Simulation summary

r2SCAN meta-GGA run on YMg4Al2 in Cmmm finished: mean Bader basin volume (Y) = 19.2 Å³, mean Bader basin volume (Mg) = 12.7 Å³, mean Bader basin volume (Al) = 41.1 Å³
r2SCAN meta-GGA run on ZrTa2Si in Cmcm finished: mean Bader basin volume (Zr) = 15.0 Å³, mean Bader basin volume (Ta) = 19.3 Å³, mean Bader basin volume (Si) = 19.1 Å³
r2SCAN meta-GGA run on Mg6Zn6In in Immm finished: mean Bader basin volume (Mg) = 8.2 Å³, mean Bader basin volume (Zn) = 26.0 Å³, mean Bader basin volume (In) = 34.5 Å³
r²SCAN+rVV10 run on HgIn2Se3 in C2/m finished: mean Bader basin volume (Hg) = 27.1 Å³, mean Bader basin volume (In) = 20.8 Å³, mean Bader basin volume (Se) = 36.1 Å³
r²SCAN+U run on RbCuCrF6 in C2 finished: mean Bader basin volume (Rb) = 29.4 Å³, mean Bader basin volume (Cu) = 8.7 Å³, mean Bader basin volume (Cr) = 7.4 Å³, mean Bader basin volume (F) = 14.6 Å³
r²SCAN+U run on Cs4Co3F10 in P-1 finished: mean Bader basin volume (Cs) = 33.8 Å³, mean Bader basin volume (Co) = 9.2 Å³, mean Bader basin volume (F) = 14.8 Å³
r2SCAN meta-GGA run on HfMnAl2 in P4/mmm finished: mean Bader basin volume (Hf) = 16.4 Å³, mean Bader basin volume (Mn) = 16.6 Å³, mean Bader basin volume (Al) = 16.8 Å³
r2SCAN meta-GGA run on Ti3Cu3Ga2 in Pmmm finished: mean Bader basin volume (Ti) = 11.2 Å³, mean Bader basin volume (Cu) = 15.1 Å³, mean Bader basin volume (Ga) = 17.6 Å³